Simulation summary

We ran HSE06 on Fe$_{\mathrm{Ga}}$-Sc$_{\mathrm{Ga}}$ in wurtzite gallium nitride in P6$_3$mc (charge 0, spin 5/2, about C1 symmetry, nucleus: Ga with 4 N at 1.93 to 1.96 Å, 3.24 Å from the atom with the most spin) (remark: the isotropic part lacks core polarization) and found that its ⁶⁹Ga isotropic hyperfine coupling is 7.63 MHz and its anisotropic part (A∥ − a$_{iso}$)/2 of the ⁶⁹Ga hyperfine interaction is 0.98 MHz. We ran DD-PBE0 on HSE06 geometries on Ti$_{\mathrm{Ga}}$-Zn$_{\mathrm{Ga}}$ in beta-gallium oxide (charge +1, spin 1/2, on the Ga site with 4 O at a mean 1.84 Å and the Ga site with 6 O at a mean 2.00 Å, about C1 symmetry, nucleus: Ga with 4 O at 1.83 to 1.87 Å, 3.29 Å from the atom with the most spin) (remark: the isotropic part lacks core polarization) and found that its ⁶⁹Ga isotropic hyperfine coupling is -25.7 MHz and its anisotropic part (A∥ − a$_{iso}$)/2 of the ⁶⁹Ga hyperfine interaction is 0.47 MHz.